DFT results

Calculations on mode I cleavage on (100) in orthorhombic Cu3Sn (Pmmn, #59) (D0a structure, axes b < c < a) with r2SCAN meta-GGA (remark: this method missed its lab check; leaves out plastic flow and lattice trapping) yield a minimum Griffith mode-I fracture toughness over crack-front directions of 0.52 MPa m^0.5 and a mode I critical stress intensity factor from the Griffith criterion, maximized over crack-front directions of 0.59 MPa m^0.5.
With HSE06 at r²SCAN's lattice, we obtain for an O vacancy complexed with a H interstitial in anatase (titanium dioxide) (charge +1, C2v symmetry, local vibrational mode: the 2nd highest of 2) (remark: the H fills the vacancy) a harmonic vibrational frequency (72-site supercell, single k-point) of 1063 cm^-1.
With r²SCAN+rVV10, we obtain for polar o-Hf0.5Zr0.5O2 co-doped on the cation sublattice with Y (3.12%) and P (3.12%) (zero stress, single Hf15Zr15YPO64 SQS cell, homogeneous polarization switching with polar and spacer layers interchanged) (remark: not checked against measurements) a ΔE between final and initial polarization states, E_final − E_initial, with dopants kept on their original sites of 29.3 meV per formula unit and a spontaneous polarisation along c, taken as half the switched charge of 47.8 μC cm⁻².
Calculations on Nb substituting for Hf complexed with Sn substituting for Hf in monoclinic hafnium oxide (charge -2, spin 1/2, about C1 symmetry, nucleus: Nb with 7 O at 1.95 to 2.28 Å, part of the defect and with the most spin) with r²SCAN on HSE06 geometries (remark: transition-metal guests' couplings missed their lab check; much of the isotropic part may be the PAW potential's error; the PAW potential put a test molecule's isotropic part far off; the orbital term is left out, and may be large; in a test radical the isotropic part was over 25% off the all-electron value) yield an A_iso(⁹³Nb) of -288 MHz.
Calculations on the band of the antisymmetric Pt-C stretch of CH3 bonded to Pt (one mode per cell) at the reacting site after the step Pt(MeCp)Me3 → C9H15Pt* + H* (Pt(MeCp)Me3 dissociates at a C-H bond of the ring's methyl) on O/Ir(111) at θ = 1/4 ML, fcc hollow sites, (2×2) (cell covering 1.0 square nanometres) with r²SCAN+rVV10 (remark: such values missed their lab check in r2SCAN+rVV10; the product may have lower forms) yield a band position (harmonic approximation) of 561 cm^-1 and a vibrational wavenumber in the harmonic approximation with hydrogen exchanged for deuterium of 514 cm^-1.
With rev-vdW-DF2, we obtain for Ru(CH3)Cl(CO)3* + H* → RuCl(CO)3* + CH4* on RuAl(110) (Al/Ru termination) (remark: a much lower path may exist) a stretched Ru-C bond length in the TS geometry (bond breaking) of 2.30 Å, a d_TS(C-H), forming bond of 1.59 Å, an absolute value of the transition-state imaginary frequency, frozen slab of 970 cm^-1, a net Bader charge of the adsorbate at the transition state of -1.93 e and a zero-point energy correction to the forward activation energy of -0.03 eV.
With PBEsol on HSE06 geometries, we obtain for Al substituting for Si complexed with F substituting for O in zircon-type hafnium silicate (charge +1, spin 1/2, about C1 symmetry, nucleus: Si with 4 O at 1.63 Å, 3.28 Å from the atom with the most spin) (remark: the isotropic part lacks core polarization) an isotropic part of the ²⁹Si hyperfine tensor of 4.24 MHz and a ²⁹Si anisotropic hyperfine parameter b (with A∥ = a + 2b) of -0.22 MHz.
With r²SCAN-D4/SMD//B3LYP-D4, we obtain for the Ge-N bond-breaking reaction in wet etching of an oxidized germanium nitride surface (modeled as the cluster GeF3-NH2) by aqueous HF2⁻ (3 added explicit waters, c(etchant) = 1 mol/L, along the associative path) (remark: this method missed its lab check) a Gibbs energy change ΔG for forming the prereaction complex from the separated reactants at 25 °C of 21.4 kJ/mol, a Gibbs free energy of the first intermediate (adduct) relative to the separated reactants at 25 °C of -25.5 kJ/mol, a Gibbs free energy of TS2 (2 H transfers) relative to the separated reactants at 25 °C of -27.4 kJ/mol, a G_rel of intermediate 2 (adduct, 25 °C, reference: reactants at infinite separation) of -38.7 kJ/mol, a Gibbs free energy change at 25 °C from the separated reactants to the third transition state (3 H transfers) of -40.0 kJ/mol and a Gibbs free energy of the third intermediate (adduct) relative to the separated reactants at 25 °C of -59.9 kJ/mol.
With r2SCAN meta-GGA, we obtain for Sc substituting for Mg complexed with a Mg vacancy in rock-salt magnesium oxide (defect charge of -1) a ⟨q_Bader⟩ over 2 Mg atoms at 4.5 Å from the defect centre of 1.66 e and a ⟨q_Bader⟩ over 2 Mg atoms at 5.3 Å from the defect centre of 1.66 e.
With r2SCAN meta-GGA, we obtain for an In atom (bonded to 5 O; 3.30 Å from the defect) at interstitial H (charge -1; as H on metal; nearest metals Zn at 1.7 Å, In at 1.8 Å, Ga at 2.8 Å, In at 3.3 Å and In at 3.4 Å) in a-InGaZnO (In:Ga:Zn = 4:1:1) (remark: such values missed their lab check, which had only other elements; a learned potential made the glass; usually not the lowest form at this charge; the sign means little, as η is near 1) a QCC C_Q for In-115 of 117 MHz and a quadrupole asymmetry parameter η of 0.93.
Calculations on a C atom (in C6H14N; bonded to 3 H and C; one of 4 alike) of the adsorbed product of the step SiH3(NiPr2) → SiH3* + NiPr2* on bare InAs(110) (coverage 0.64 per nm²) with HSE06 ΔSCF on r²SCAN+rVV10 geometries (remark: not checked against measurements; the product may have lower forms) yield a ΔBE(C 1s) vs. C bonded to 3 H and C in SiH3(NiPr2)(g) of -1.56 eV.
With transition-state theory with Eckart tunneling on ωB97M-V//ωB97X-D3(BJ), we obtain for the gas-phase protolysis WHCp2I + HI → WCp2I2 + H2 (remark: this method missed its lab check on rates) a log10 of the per-collision reaction probability at 100 °C in the high-pressure limit of -19.8, a log10 of the per-collision reaction probability at 200 °C in the high-pressure limit of -16.3, a log10 of the per-collision reaction probability at 300 °C in the high-pressure limit of -14.0 and a log10 of the per-collision reaction probability at 400 °C in the high-pressure limit of -12.4.
With r2SCAN meta-GGA, we obtain for a regular Hf-O bond near the interface of HfO2 on Ge(001) (1.8 Å into the amorphous HfO2 from interface 1, the upper (001) face of Ge against HfO2, total charge 0, reaction: among the atoms of Hf-O + HF, a step that breaks O-Hf, O-Hf, O-Hf, O-Hf, Hf-O and O-H and forms O-Hf and O-H) (remark: one path at one site in one model; not checked against measurements) an E_FS − E_IS of -0.56 eV.
Calculations on a Sc atom (bonded to H and 11 C, and to Cu of the surface) of intact adsorbed ScCp3 on uncovered (111) face of copper (surface concentration Γ = 1.14 nm⁻²) with r²SCAN ΔSCF on r²SCAN+rVV10 geometries (remark: its lab check passed, but had no case like this; partly dissociated, with a bond stretched by over 18%; its calibration, in a metal, may not carry over; less sure for a transition metal in a compound) yield a BE(Sc 2p3/2) relative to the Fermi edge with single-line experimental calibration of 399.53 eV.
Calculations on the reaction Cu* + 2 Cl* + PF3(g) → Cu vacancy + CuCl2(PF3)(g) at a top Cu atom (originally bonded to 4 Cl) on CuCl2 (001) (simulation cell with a 1.67 nm² cross-section parallel to the surface) with r²SCAN+rVV10 (remark: not checked against measurements; a lower magnetic state may exist) yield a net reaction energy per atom removed of 2.70 eV.
Calculations on a surface Al atom (bonded to 3 N, and to C of the adsorbate; 1.8 Å below the adsorbate-free surface's top heavy atom) beside reacted GaMe3 (split into C2H6Ga (on Al and F) and CH3 (on Al)) on AlN (0001) face with adsorbed fluorine (F/top-layer Al atomic ratio = 0.75) (surface concentration Γ = 1.00 nm⁻²) with PBEsol ΔSCF on r²SCAN+rVV10 geometries (remark: its lab check passed, but had no case like this; the slab has an unscreened polarization field; the slab's own field lowers the top's lines by roughly 0.55 eV against the substrate's; other products may be lower) yield a XPS chemical shift of Al 2p3/2 from the substrate component of 0.43 eV.
Calculations on a shorted capacitor of polar (Pca21) HfO2 (001) between NiSi2(110) electrodes (8 cation planes thick, fluorite-type NiSi2 strained to fit the film, abrupt single-domain model, polarization counted from cubic fluorite, polarized from bottom to top, with one O moved from the film's outermost layer into the electrode at the bottom interface, one per 79 Å², neutral cell, planes counted from the interface that the polarization points away from) with r²SCAN+rVV10 (remark: not checked against measurements) yield a defect-induced band-edge shift in cation plane 1 (referenced to E_F) of 0.12 eV, a defect-induced band-edge shift in cation plane 2 (referenced to E_F) of 0.05 eV, a defect-induced band-edge shift in cation plane 3 (referenced to E_F) of 0.05 eV, a defect-induced band-edge shift in cation plane 4 (referenced to E_F) of 0.03 eV, a defect-induced band-edge shift in cation plane 5 (referenced to E_F) of 0.03 eV and a defect-induced band-edge shift in cation plane 6 (referenced to E_F) of 0.02 eV.
With LAK ΔSCF on r²SCAN geometries, we obtain for an O atom (neighbours Ga at 1.87 Å (which has 4 O), Ga at 1.90 Å (4 O), Ga at 2.03 Å (4 O); 2.38 Å from the defect) at an O vacancy (charge 0; the missing O was bonded to 1 In and 2 Ga; nearest metals Ga at 1.4 Å, In at 1.7 Å, Ga at 2.6 Å, Ga at 3.5 Å and Ga at 3.5 Å) in a-In-Ga-O (cation ratio In:Ga = 1:5) (remark: not checked against measurements; a learned potential made the glass; includes a lasting rearrangement of the glass) a ΔBE(O 1s) relative to the O mean in the defect-free film of -0.15 eV.
Calculations on P substituting for In near the interface of Al2O3 with In-terminated InP(001) (8.6 Å into the InP from interface 2, the lower cation-terminated (001) face of InP against Al2O3, at a site bonded to 4 P) with r2SCAN meta-GGA (remark: one site in one model; the same calculation in HSE06 missed its lab check) yield an effective electron correlation energy, U_eff, of the defect in charge state +1 of 0.19 eV and an effective electron correlation energy, U_eff, of the defect in charge state 0 of 0.58 eV.
With DD-PBE0 on HSE06 geometries, we obtain for Au on Si's site next to Te on Si's site in diamond cubic Si (Fd-3m) (charge +1, spin 1, about C3v symmetry, nucleus: Te with 3 Si at 2.57 Å and 1 Au at 2.74 Å, part of the defect, 2.74 Å from the atom with the most spin) (remark: the ground state is unsure) a spin density integrated over the atom's Voronoi cell of 0.015 electrons.
With HSE06 on r²SCAN geometries, we obtain for an H atom (of a hydroxyl; nearest O at 0.984 and 1.71 Å; its O has Zn at 2.07 Å (which has 5 O), In at 2.25 Å (4 O), In at 2.27 Å (6 O)) at an O vacancy holding two H (charge +2; as one H on metal and a hydroxyl; the missing O was bonded to 2 In and 2 Zn; nearest metals In at 1.9 Å, Zn at 2.1 Å, Zn at 2.2 Å, Ga at 3.1 Å and In at 3.2 Å) in amorphous In-Ga-Zn oxide (In:Ga:Zn = 1:1:4) (remark: such values missed their lab check, which had only other elements; a learned potential made the glass) a ²H QCC (C_Q) of 0.230 MHz and a quadrupole asymmetry parameter η of 0.06.
Calculations on oxygen vacancy with incorporated nitrogen near the interface between amorphous HfO2 and the amorphous InGaZn4O7 beneath it (d_int = 1.8 Å (in a-InGaZn4O7, from interface #1)) with r2SCAN meta-GGA (remark: one site in one model; the glass itself may hold the carrier; the defect moves or rebonds away from this site; includes a wider rearrangement of the stack; the same calculation in HSE06 missed its lab check) yield a +5/+4 CTL referenced to the VBM of amorphous InGaZn4O7 of 0.37 eV.
With ωB97M-V/SMD//B3LYP-D4, we obtain for the intermediate in the aqueous cleavage of the B-O bond of BF2-OSi(OH)3 (a cluster model of borosilicate glass) by F⁻ with NH4⁺ (3 further explicit waters, etchant at 1 mol/L, its parts already together, associative path; at this point: adduct) a WBI of the B–O bond to the leaving group of 0.77, a central B atomic charge (IAO) of 1.02 e and a partial charge on the leaving oxygen from intrinsic atomic orbital analysis of -0.91 e.
With GGA-PBEsol, we obtain for a single Al adatom on Al(111) under 3% biaxial tensile strain (remark: the same calculation in r2SCAN+rVV10 missed its lab check on metal adatoms) an adsorption energy relative to the free atom (negative = bound) of -3.154 eV.
With optB86b-vdW on r²SCAN geometries, we obtain for Hf diffusion via vacancies in cubic OsAl (Pm-3m, #221) (Al-site substitutional–vacancy pair, vacancy also on the Al site) (remark: not checked against measurements; activation energies built on it missed their lab check) a barrier to long-range 3D migration of 4.09 eV and a highest saddle-point energy for solute jumps, relative to the most stable solute–vacancy pair of 4.09 eV.
Calculations on Cu substituting for Al at the coincidence interface of RuAl(110) with Ta-terminated WC-type TaN(0001) (most stable site, one solute atom per 1.51 nm², matched at 6:10 surface cells, rotated by 24.7°, TaN strained by 1.6% and -0.5%) with r2SCAN meta-GGA (remark: an idealized interface, with no sites tried inside the TaN) yield a minimum Cu-Ru distance from the solute of 2.55 Å, a minimum Cu-Ta distance from the solute of 2.64 Å, a minimum Cu-Al distance from the solute of 2.90 Å, a net atomic charge of the Cu solute (Bader) of -0.17 e, a Hirshfeld-projected local moment on the Cu impurity atom of 0.00 μ_B and a V_Vor(Cu solute) of 14.5 Å3.
With PBE0-D3(BJ)//ωB97X-D3(BJ), we obtain for the gas-phase dissociation MnCp(CO)2(OH2) → MnCp(CO)2 + H2O (remark: not checked against measurements; a ground state's spin is unsure) a 0 K bond dissociation energy of 0.41 eV.
Calculations on Mn substituting for Zr in monoclinic zirconia (P21/c, #14) (spin magnetic moments of 4 and 5 μB in charge states -1 and -2, respectively) with HISS (remark: this method missed its lab check) yield a charge-state transition level (1-/2-) referenced to the VBM of 3.10 eV and a charge-state transition level (1-/2-) under the CBM of 3.04 eV.
With PBEsol on HSE06 geometries, we obtain for F on O's site next to Mg on Ga's site in beta-Ga2O3 (C2/m) (charge +1, spin 1/2, on the O site with 3 Ga at a mean 1.91 Å and the Ga site with 6 O at a mean 2.00 Å, about C1 symmetry) a net spin magnetization summed over all F sites of 0.00 electrons, a net spin magnetization summed over all Ga sites of -0.01 electrons, a net spin magnetization summed over all Mg sites of 0.00 electrons and a net spin magnetization summed over all O sites of 1.02 electrons.
Calculations on the etch step SF6(g) → 2 F (each on 1 Ru) + SF4 (near the surface, with no covalent bond to it) (SF6 breaking its S-F bond) on bare RuO2(110) (1.18 nm² cell) with rev-vdW-DF2//r²SCAN+rVV10 (remark: not checked against measurements; its electronic state is in doubt; r2SCAN+rVV10's magnetism here may be an artefact) yield a ΔE‡ relative to the adsorbed state of 0.03 eV, a TS energy relative to separated reactants of -0.35 eV, a transition-state energy relative to the final state, E_TS − E_FS of 1.57 eV and an overall barrier height, max(E_j − E_i) for state j after state i of 0.03 eV.
With RPBE on r²SCAN geometries, we obtain for Be_i in amorphous TaC (relaxed from the largest voids, site-averaged) (remark: the same calculation in r2SCAN missed its lab check; a learned potential made the glass; the glass settled further at some sites; single hops understate the barrier to diffusion) a lowest single-hop migration barrier of 0.87 eV and a saddle-point solution energy of the lowest-barrier hop vs. bulk Be of 0.37 eV.
With r2SCAN meta-GGA, we obtain for an O atom (bonded to 1 Ga and 3 Zn; 3.02 Å from the defect) at an O vacancy (charge 0; the missing O was bonded to 2 Ga and 1 Zn; nearest metals Zn at 1.5 Å, Ga at 1.8 Å, Ga at 2.1 Å, Zn at 3.1 Å and Zn at 3.3 Å) in a-InGaZnO (In:Ga:Zn = 1:1:2) (remark: not checked against measurements; a learned potential made the glass; includes a lasting rearrangement of the glass; with the core hole its sign may differ) an initial-state O 1s core-level binding energy shift relative to the O average in the defect-free film of 0.23 eV and an O 1s BE shift (initial state only, same atom, defective minus pristine) of 0.08 eV.